Task: estimate the HSE06 hybrid DFT result for orthorhombic ordered In0.75Ga0.25Sb0.25As0.75 (space group Amm2, no. 38) (+1.2% biaxial strain parallel to (100)).
Answer: calculated band gap 0.23 eV

Task: estimate the HSE06 hybrid DFT result for chalcopyrite ZnGeAs2 (at p = 2 GPa).
Answer: calculated band gap 1.18 eV
As measured, ZnGeAs2 (I-42d) at ambient pressure has a band gap of 1.16 eV (thermal gap, extrapolated to 0 K, conductivity).

Task: estimate the DFT-LDA result for tetragonal CaYNi2 (space group P4/mmm, no. 123).
Answer: calculated band gap 0.00 eV

Task: estimate the DFT-LDA result for orthorhombic K2Li2TiSe4 (space group C222, no. 21).
Answer: calculated band gap 1.51 eV